Within DFT-r2SCAN, Nb<sub>2</sub>Ti<sub>3</sub>ZrSb<sub>2</sub> (I4mm) is found to have a transverse elastic wave velocity in the polycrystal of 3.024 km s⁻¹ and a Debye temperature from elastic wave velocities of 376.7 K. Within DFT (LDA), Au<sub>3</sub>CuPd (Cm) (remark: doubtful: it includes the strain energy of another functional's geometry) is found to have a formation energy referenced to the I4/m phases of PdCu<sub>4</sub> and PdAu<sub>4</sub> of -0.503 meV per atom. TiPdGe (P-62m) was studied in DFT (LDA) (remark: doubtful: the average over energy may be far from the value at the Fermi level itself, and can even change the other way), where its density of electronic states g(E) within roughly 0.4 eV on either side of the Fermi level equals 0.666 states/eV per atom. Within DFT-r2SCAN, Mg<sub>5</sub>CaAs<sub>4</sub> (P-3m1) is found to have an electron effective mass m* of 0.38 mₑ.